- WMoS2Te2 [P2/m, monoclinic]: PET-OMAD-S+D3(BJ) (machine-learned potential) bulk modulus 74 GPa
- Mn3Al2B2 [Cmmm, orthorhombic]: r2SCAN (remark: doubtful) bulk modulus 116 GPa
- CsZn2BO3Cl2 [R32, rhombohedral]: PBEsol+D3 bulk modulus 37 GPa
- Fe15GaGe4 [P4/mmm, tetragonal]: SevenNet-l3i5 (machine-learned potential) bulk modulus 169 GPa
- SrAg5In [I-4m2, tetragonal]: SevenNet-0 (machine-learned potential) bulk modulus 61 GPa
- CoPtAl2 [P21]: r2SCAN bulk modulus 176 GPa
- ScTi2Ir9 [P4/mmm]: PET-MAD-S 1.6 (machine-learned potential) bulk modulus 249 GPa
- NiPt3Si4 [Pm]: PBEsol bulk modulus 194 GPa
- lanthanum lutetium oxide (LaLuO3) [R-3, rhombohedral]: MACE-MPA-0 (machine-learned potential) bulk modulus 122 GPa
- Sr4CaBi2O2 [P4/mmm, tetragonal]: SevenNet-0 (machine-learned potential) bulk modulus 39 GPa
- SrSc2S4 [Cmcm, orthorhombic]: MACE-MPA-0 (machine-learned potential) bulk modulus 67 GPa
- Hf3TiIn2Al2 [I4mm, tetragonal]: PET-OMAD-S (machine-learned potential) bulk modulus 103 GPa